DFT results

Sn3S2Se4 (R3), at 1 GPa
functional: PBE+D3(BJ)
remark: doubtful
average high-frequency dielectric constant: 12.22
isotropically averaged refractive index n(λ → ∞): 3.496

ordered Nb₀.₅Ta₀.₅C (P4/mmm)
functional: optB88-vdW
density of electronic states g(E) within roughly 0.2 eV on either side of the Fermi level: 0.349 states/eV per atom
Fermi velocity averaged over the Fermi surface: 8.401 10⁵ m/s
VRH shear modulus G: 226.2 GPa
Young's modulus (Voigt–Reuss–Hill average): 546.2 GPa
elastic constant C11: 594.9 GPa
elastic constant C12: 224.3 GPa